According to optB88-vdW//rev-vdW-DF2, *CH3CHC(O)CHC + *O → *CH3CC(O)CHC + *OH on Ru(0001) (remark: not checked against measurements) has an energy of reaction with all species adsorbed separately of 0.99 eV.